Calculated properties

We ran rev-vdW-DF2 on Si adatom on a freestanding WSi₂N₄ monolayer (remark: such values missed their lab check) and found that its (1+/0) charge transition level above the VBM is 0.19 eV, its (1+/0) charge transition level below the CBM is 1.89 eV, its position of the +1/0 defect transition level relative to E_vac is -5.16 eV, its (0/1-) charge transition level above the VBM is 1.68 eV, its (0/1-) charge transition level below the CBM is 0.40 eV and its position of the 0/-1 defect transition level relative to E_vac is -3.67 eV. When an added Ni atom in a-WO₃ (mean of per-cell minimum-energy sites) is calculated with PBEsol on r2SCAN geometries (remark: not checked against measurements; a learned potential made the glass; charge or spin leaves the guest in some cells; this method may prefer other sites), the (3+/2+) charge transition level above the VBM is 0.42 eV. We ran DD-PBE0 on r2SCAN geometries on an added Au atom in a-HfSiO₄ (mean of per-cell minimum-energy sites) (remark: not checked against measurements; a learned potential made the glass) and found that its (3+/2+) charge transition level above the VBM is 1.62 eV, its (2+/1+) charge transition level above the VBM is 2.04 eV and its (1+/1-) charge transition level above the VBM is 4.48 eV. We ran G0W0 from r2SCAN + r2SCAN+rVV10 relaxation energies on tin replacing antimony (Sn_Sb) in stibnite Sb₂S₃ (4c Wyckoff site, 5 S neighbors, mean distance 2.70 Å) (remark: not converged with the cell's size; not checked against measurements) and found that its (1+/1-) charge transition level above the VBM is 0.64 eV.